First-principles data

SrMg2CrN4 (Pmn21) was studied in r²SCAN, where its first moment of the normalized strontium partial phonon density of states equals 138 1/cm, its first moment of the normalized magnesium partial phonon density of states equals 310 1/cm, its first moment of the normalized chromium partial phonon density of states equals 408 1/cm and its first moment of the normalized nitrogen partial phonon density of states equals 508 1/cm.